Task: estimate the rev-vdW-DF2 result for the reaction Mo(CH2CHCH2)Cp(CO)2* → Mo(cyclo[CCHCHCHCH])(CH2CHCH2)(CO)2* + H* on Mo(111) (remark: this method puts whole depositions too far uphill).
Answer: ΔE of reaction with adsorbates at infinite separation -1.07 eV

Task: estimate the RPBE//rev-vdW-DF2 result for *O<sub>3</sub> → *O<sub>2</sub> + *O on Ru(0001) predosed with oxygen to 9.8 atoms nm⁻² (simulation cell of 1.02 nm² in the surface plane) (remark: not checked against measurements; an adsorbed state may be short-lived; it may split as it lands).
Answer: ΔE of reaction with adsorbates at infinite separation -2.01 eV